First-principles data

## Hf3AlCN (space group P-3m1), Si substituting for C, 1 in 8
DFT (r2SCAN) results
remark: doubtful: the average over energy may be far from the value at the Fermi level itself, and can even change the other way
N(E) within ~0.4 eV of E_F: 0.339 states/eV per atom

## hexagonal intermetallic TiPdIn (space group P-62m, No. 189)
DFT (PBEsol) results
computed band-gap energy: 0.00 eV

## CoAl4 (space group I4/mmm)
DFT (r2SCAN) results
a-axis lattice constant: 2.750 Å
unit cell dimension c: 18.76 Å

## (1 0 1)-oriented tetragonal intermetallic Fe4CoGa surface (space group P4/mmm, No. 123), 10.8 Å slab
DFT (r2SCAN) results
N(E) within ~0.2 eV of E_F: 0.552 states/eV per atom
spin polarization near E_F: -47.12 %
largest single-site spin moment (m_max): 3.150 Bohr magnetons

## BaZn2Ga6 (space group P4/mmm)
DFT (r2SCAN) results
remark: doubtful
N(E) within ~0.4 eV of E_F: 0.328 states/eV per atom

## orthorhombic AlAsGaP (space group Pmm2, No. 25), neutral Ga_As defect, 32-atom host supercell
v2-sregTM results
computed energy gap between occupied and unoccupied states: 0.000 eV

## monoclinic gallium sesquiselenide (Ga2Se3) (space group C2/m, No. 12), nanosheet, 1-layer-thick film
HISS results
computed E_g^dir: 2.430 eV
direction-averaged hole mass m_h (harmonic mean): 0.360 mₑ
experiment: bulk Ga2Se3 (α, sphalerite, F-43m): smallest direct gap = 2.1 eV

## hexagonal lanthanum titanium germanide LaTiGe3 (space group P63/mmc, No. 194)
hybrid DFT (HSE06) results
N(E) within ~0.4 eV of E_F: 0.225 states/eV per atom

## (1 0 0)-oriented tetragonal intermetallic Ag3Sn surface (space group I4/mmm, No. 139), 6.3 Å slab
PET-MAD-S 1.6 (machine-learned potential) results
γ_surf: 0.81 J/m2

## tetragonal intermetallic MgTiPt6 (space group P4/mmm, No. 123), neutral Va_Ti defect, 32-atom supercell, elemental reference states
hybrid DFT (HSE06) results
remark: doubtful: it includes the strain energy of another functional's geometry
E_form: 5.31 eV

## monoclinic intermetallic Y2PtZn5 (space group P21/m, No. 11), Au_Zn defect (9-fold site), sublattice concentration 1/20
vdW-DF3-opt1 results
remark: doubtful: it includes the strain energy of another functional's geometry
ΔE_sub: -0.34 eV

## orthorhombic yttrium palladium germanide Y4Pd3Ge (space group Pmm2, No. 25), neutral Va_Pd defect (site 2 of 3), 32-atom host supercell
DFT (r2SCAN) results
average outward breathing displacement of the defect's nearest neighbours: -0.003 Å
maximum atomic displacement in the host lattice: 0.113 Å

## tetragonal hafnium sulfide Hf3S (space group I-4, No. 82)
DFT (PBEsol) results
ΔH_f: -0.78 eV atom⁻¹

## tetragonal intermetallic TiV3Ru8Ni4 (space group I4/mmm, No. 139)
PET-OMat-S (machine-learned potential) results
arithmetic mean of the Voigt and Reuss shear moduli: 117.1 GPa
Young's modulus (Voigt–Reuss–Hill average): 302.1 GPa
highest zone-center phonon frequency of the computed cell: 258.1 1/cm
energy relative to the composition-weighted average of VRu2Ni and TiRu2Ni in their P4/mmm forms: -3.588 meV per atom
VRH Poisson's ratio: 0.290
polycrystalline longitudinal sound velocity: 6.308 km/s

## hexagonal intermetallic Sc2CoAl3 (space group P63/mmc, No. 194)
DFT (PBEsol) results
remark: without LO-TO splitting
top zone-centre optical mode: 475 1/cm

## Mg3BN3 (space group P63/mmc), Zn substituting for Mg (4-fold site), 4.17% Zn
hybrid DFT (HSE06) results
computed max. energy gap near E_F: 2.541 eV
computed energy gap between occupied and unoccupied states: 2.541 eV

## Ga5PAs3Sb (space group Cm), Sn substituting for Sb, 1 in 5
DFT (r2SCAN) results
ΔE_sub: 0.95 eV

## (1 1 0)-oriented monoclinic rubidium silver selenide RbAg3Se2 surface (space group C2/m, No. 12), 8.3 Å slab
r2SCAN+SOC results
computed E_g^dir: 1.677 eV

## orthorhombic intermetallic FeCo5Al6 (space group Cmmm, No. 65)
hybrid DFT (HSE06) results
remark: doubtful: it includes the strain energy of another functional's geometry
ΔH_f: -0.39 eV atom⁻¹

## β-YDS, Pb_Si defect, sublattice concentration 1/6
DFT (PBEsol) results
ΔE_sub: 7.81 eV

## BaCuSe2, (001) film, about 9 Å thick (on the ordered crystal's own axes), with Te for the outermost Se
DFT (PBEsol) results
average nearest-neighbor distance: 2.747 Å
z_max − z_min of the atomic positions: 7.272 Å
substituent–host nearest-neighbor distance in the film: 2.551 Å

## orthorhombic manganese ditelluride (MnTe2) (space group Cmcm, No. 63), neutral Mn_Te defect, 24-atom host supercell
BEEF-vdW results
N(E) within ~0.4 eV of E_F: 0.366 states/eV per atom
spin polarization near E_F: -4.13 %
total magnetization of the cell: 3.989 Bohr magnetons
largest single-site spin moment (m_max): 3.874 Bohr magnetons

## (1 1 0)-oriented monoclinic vanadium aluminum oxide VAlO3 surface (space group P21/m, No. 11), 10.4 Å slab
DFT (PBEsol) results
remark: not the ground state
magnetic moment per atom: 0.40 μ_B/atom

## (1 1 0)-oriented cubic francium rubidium lutetium fluoride Fr2RbLuF6 surface (space group Fm-3m, No. 225), 6.8 Å slab
HISS results
E_vac − E_VBM: 8.93 eV